First-principles data

crystal, system, functional, remark, result
gas-phase dissociative electron attachment e⁻ + AlMe3(thf) → AlMe3⁻ + THF, thf: tetrahydrofuran, r²SCAN-D4//ωB97X-D3(BJ), not checked against measurements, reaction threshold energy from thermochemistry at 0 K 0.92 eV
low-cristobalite SiO₂(101) (single-silanol coverage: 4.9 nm⁻²), "loss peak (mostly the O-H stretch of OH bonded to Hf; the lower in wavenumber of 2 such) in the infrared difference spectrum (after less before, reacting groups only, field normal to the surface, 20 cm-1 line width) of the step Hf-O-H* + SiCl4 → Hf-O-SiCl3* + HCl (earlier: HfCl4 binds at O-H and loses Cl as HCl, then H2O replaces the grafted group's Cl with OH, releasing HCl (three times)), lateral cell size 1.6 nm²", r²SCAN+rVV10, not checked against measurements; the product may have lower forms, "decrease in IR intensity per cell (single-line equivalent, matched by peak height) 7.3 km/mol"
"Ru adatom on Ru(0001), ε_biax = +1.5%", -, RPBE, not checked against measurements, "ΔE_hop, easy direction 0.578 eV"
the gas-phase dissociative ionization e⁻ + SbCl2(SMe) → SbCl2 + SMe⁺ + 2 e⁻, -, r²SCAN-D4//ωB97X-D3(BJ), not checked against measurements, reaction threshold energy from thermochemistry at 0 K 11.54 eV
wet-etch step in which aqueous H₂PO₄⁻ breaks the Ti-O bond of the TiO₂ cluster model Ti(OH)₃-OTi(OH)₃, "extra explicit waters: 3, etchant: 1 M, path: new group binds to the metal first", r²SCAN-D4/SMD//B3LYP-D4, "this method missed its lab check; includes the metal's uptake of water; the metal may hold too few waters; forms with a further bridge, which can be much lower, were left out", "relative Gibbs energy of the pre-reactive complex (25 °C, separated reactants as zero) -19.6 kJ mol⁻¹; G_rel of the 1st TS (forming Ti–O bond, 25 °C, zero at separated reactants) -12.8 kJ mol⁻¹; relative Gibbs energy of intermediate 1 (bond intact, new group other than H2O on the metal center, 25 °C, separated reactants = 0) -36.0 kJ mol⁻¹; ΔG‡(TS2) with respect to the separated reactants for Ti–O bond formation at 25 °C -26.1 kJ mol⁻¹; free energy of intermediate 2, with the bond unbroken and a new non-aqua ligand on the metal centre, relative to the isolated reactants at 25 °C -52.8 kJ mol⁻¹; relative free energy of TS3 (2 H transfers, 25 °C, isolated reactants = 0) -4.6 kJ mol⁻¹"
gaseous PdF3, name: palladium trifluoride, ωB97M-V//ωB97X-D3(BJ), -, Pd 4d character of the excess-electron orbital in the relaxed anion 66 %; F 2p character of the excess-electron orbital in the relaxed anion 32 %; √⟨r²⟩ of the excess-electron orbital at the anion's equilibrium structure 1.3 Å
amorphous oxide with a metal composition of In:Ga:Zn = 1:1:2, "O atom (bonded to 2 In and 1 Zn; to 2 In and 2 Zn without the defect; 2.21 Å from the defect) at an O vacancy (charge +2; the missing O was bonded to 1 In and 3 Zn; nearest metals In at 2.1 Å, Zn at 2.3 Å, Zn at 2.5 Å, Zn at 2.8 Å and Ga at 3.4 Å)", HSE06 on r²SCAN geometries, "such values missed their lab check; a learned potential made the glass; the sign means little, as η is near 1", ¹⁷O quadrupole coupling C_Q (eQV_zz/h) -3.80 MHz
appearance of F⁺ from gaseous CHFClBr under electron impact (co-products: CHClBr + 2 e⁻), -, PBE0-D3(BJ)//ωB97X-D3(BJ), -, reaction threshold energy from thermochemistry at 0 K 21.90 eV
gas-phase dissociative electron attachment e⁻ + EtCOOH → C2H5 + HOCO⁻, parent molecule: propionic acid, CCSD(T)//ωB97X-D3(BJ), not checked against measurements, reaction threshold energy from thermochemistry at 0 K 2.51 eV
Al(CH3)ClI adsorbed on Al-terminated γ-TiAl(110), -, optB88-vdW//rev-vdW-DF2, "the same calculation in rev-vdW-DF2 missed its lab check; some starts fell apart, so it may be short-lived", "adsorbate binding energy (negative = attractive) -1.82 eV; formation energy (reference states: Al(s), CH₄(g), HCl(g), HI(g), H₂(g)) -3.46 eV"
first transition state for cleavage of the Si–O bond in the SiO₂ cluster model Si(OSiH₃)F₂-OSiH₃ by OH⁻ in aqueous solution, "3 further explicit waters, etchant at 1 mol/L, associative path; at this point: Si-O forms and H transfer", B3LYP-D4/C-PCM, -, Si–O(leaving group) distance 1.601 Å; magnitude of the unstable-mode frequency 796 cm^-1; Si-O distance (forming bond) 2.683 Å; attack angle relative to the bond to the leaving group 79 deg
scandium-doped wurtzite AlN (33.3% of cation sites), "biaxially strained (+3%) (0001) film, single Al₃₂Sc₁₆N₄₈ SQS, coherent polarization reversal through the layered hexagonal phase", LDA, the same calculation in r2SCAN+rVV10 missed its lab check; real films switch at far lower fields, "intrinsic coercive field from the maximum slope of the switching path, forward 4.5 MV/cm; intrinsic switching field from the maximum slope of the energy path, backward 4.3 MV/cm"